Calculated properties

| Compound | Symmetry | Case | Functional | Refractive index n (λ = 247 nm) | 247 nm birefringence |
|---|---|---|---|---|---|
| Cs2VOF5 | #107 | gap: HSE06, wavelength: 247, thickness: 500 | r2SCAN with independent particles and HSE06's gap, at 247 nm | 1.81 | 0.278 |